First-principles data

* N2 Nb1 V1 (Pmc2<sub>1</sub>, no. 26): PBEsol lowest optical phonon frequency at Γ (imaginary shown as negative) 245.0 cm^-1
* Sb2 Si1 Zn1 (I-42d, no. 122), under biaxial strain of +1% in the (100) plane: HSE06 lowest optical phonon frequency at Γ (imaginary shown as negative) 60.34 cm^-1
* Ag2 O6 Te1 Zn2 (C2/m, no. 12), at a pressure of 16 GPa: MACE-MPA-0+D3(BJ) (machine-learned potential) lowest optical phonon frequency at Γ (imaginary shown as negative) 49.89 cm^-1
* Al2ZrO5 (Cmcm), -0.5% biaxial strain in the (001) plane: r2SCAN lowest optical phonon frequency at Γ (imaginary shown as negative) -66.26 cm^-1, average ε<sub>∞</sub> 3.439, n<sub>∞</sub> (orientational average) 1.855
* Ag2 Cd1 Ge1 Se2 Te2 (C2, no. 5), under biaxial strain of +1.5% in the (100) plane: PET-OMAD-S (machine-learned potential) lowest optical phonon frequency at Γ (imaginary shown as negative) 27.30 cm^-1
* Cu1 O4 Sr2 Zn1 (P4/mmm, no. 123), in the Ba<sub>2</sub>CuZnO<sub>4</sub> lattice: PBEsol lowest optical phonon frequency at Γ (imaginary shown as negative) -56.71 cm^-1
* ordered InP<sub>0.25</sub>As<sub>0.25</sub>Sb<sub>0.5</sub> (Pmm2, no. 25), under biaxial strain of +1% in the (001) plane: optPBE-vdW lowest optical phonon frequency at Γ (imaginary shown as negative) 35.46 cm^-1
* KBr2 (C2/m), +4.5% biaxial strain in the (100) plane: HSE06 lowest optical phonon frequency at Γ (imaginary shown as negative) 25.27 cm^-1